Computed values

| formula | case | method | remark | result |
|---|---|---|---|---|
| gas-phase dissociative electron attachment e⁻ + MoCpCl2 → MoCl2⁻ + Cp | - | PBE0-D3(BJ)//ωB97X-D3(BJ) | not checked against measurements | thermochemical threshold at 0 K 1.36 eV |
| amorphous TiO2 | one He atom, at one cell's lowest site, centred 2.49 Å from the nearest atom of the undisturbed glass, closest contact He to O 2.52 Å | rev-vdW-DF2 on r2SCAN+rVV10 geometries | not checked against measurements; a learned potential made the glass | E(host + dissolved gas) − E(host) − E(free gas) 0.13 eV |